Calculated properties

Calculations on fluorine incorporated in place of oxygen in an amorphous InGaZnO4 network quenched at 3 kelvin per picosecond (averaged across sites) with HISS (remark: a learned potential made the glass; not checked against measurements; some of the neutral vacancies are shallow in r2SCAN, and may ionise in a larger cell) yield a Fermi level, counted upwards from the conduction band minimum, at which the ion takes two electrons and parts into a neutral O vacancy and a distant ion (charge +1) of 0.35 eV.

With HSE06 (relaxed in HSE06), we obtain for the F dopant at the O site of amorphous Ga-Zn-O with cation ratio Ga:Zn = 2:1 (O site, first coordination shell in the undefected structure: 2 Ga (1.80, 1.84 Å) + 1 Zn (2.13 Å)) (remark: a learned potential made the glass; not checked against measurements; one site in one model) a Fermi level, counted upwards from the conduction band minimum, at which the ion takes two electrons and parts into a neutral O vacancy and a distant ion (charge +1) of -0.11 eV.